A free-standing 1.09 nm thick (110) film of Ir [Fm-3m] (8 atomic layers, with 9.5 O atoms/nm² adsorbed in an ordered layer on the top face, 300 K, current along [001]) was studied in PBEsol + non-self-consistent spin-orbit coupling on rescaled r2SCAN geometries (remark: not checked against measurements; for the clean film: a lower magnetic state may have been missed; for the clean film: functionals differ widely on its moments), where its ratio to the clean film's ballistic conductance (along the same crystal direction) equals 0.992.